According to DFT-PBEsol, the band of the rock of SiH3 bonded to Si (2 modes per cell) at the reacting site after the step Si2H6(g) → Si2H5* + H* (at the two atoms of one dimer (bare Si and bare Ge)) on otherwise H-terminated Si(001)-2×1 (slab model with a cell area of 2.4 nm²) (remark: not checked against measurements; the product may have lower forms; rough, from few k-points) has an infrared band strength per cell, summed over the two in-plane axes of 36 km/mol.
At the r2SCAN+rVV10 level, the band of the bend of OH bonded to Hf and Si (one mode per cell) at the reacting site before the step O-HfCl3* + N2H4 → O-HfCl2(NHNH2)* + HCl (earlier: HfCl4 binds at O-H and loses Cl as HCl) on hydroxylated α-cristobalite SiO$_2$(101) (single silanols, 4.9 OH/nm²) (slab model with a cell area of 1.6 nm²) (remark: not checked against measurements) shows an infrared intensity per cell for polarization perpendicular to the surface of 130 km/mol.